r2SCAN gives Li3N (space group P6/mmm) (+1% biaxial strain in the (0001) plane) (remark: doubtful: two programs disagree under PBEsol) a lowest optical phonon at the zone centre (negative if imaginary) of 42.94 cm⁻¹.

PET-OMat-S (machine-learned potential) predicts that Ga4Al2P3As3 (space group Pm) has a lowest optical phonon at the zone centre (negative if imaginary) of 57.30 cm⁻¹.